Calculations on an In atom (neighbours O at 2.08, 2.14, 2.26 and 2.31 Å; nearest metal Zn at 3.21 Å; 1.8 Å from the defect) with the most spin in its sphere at an O vacancy (charge +1; the missing O was bonded to 1 In, 1 Ga and 1 Zn; nearest metals In at 1.8 Å, Zn at 2.1 Å, Ga at 2.8 Å, In at 3.0 Å and Ga at 3.3 Å) in amorphous InGaZnO₄ with a low mass density of 5.24 g cm⁻³ with HSE06 on r2SCAN geometries (remark: not checked against measurements; a learned potential made the glass; this method's Ga and In couplings were 30 to 70% too small in two measured radicals; the isotropic part lacks core polarization; this form is never the stable one in HSE06) yield a ¹¹⁵In hyperfine tensor average (A_xx + A_yy + A_zz)/3 of 5254 MHz, a smallest-magnitude principal value of the ¹¹⁵In hyperfine tensor of 5157 MHz, an A_mid(¹¹⁵In) (hyperfine principal value of intermediate magnitude) of 5159 MHz and a largest-magnitude eigenvalue of the In-115 hyperfine matrix of 5446 MHz.